Crystal, Space group, Case, Functional, Calculated VBM–CBM gap [eV]
1:2 ordered perovskite barium magnesium tantalate, -, -, evGW0@r2SCAN, 5.38
Sr₃Al₂As₄, "C2/c, #15", -0.75% (100) biaxial strain, DD-PBE0, 1.79
HfRuIrAl, F-43m, -1% uniaxial strain along [111], HSEsol, 0.53
K3AgBr3I, Cm, -, optB88-vdW, 2.78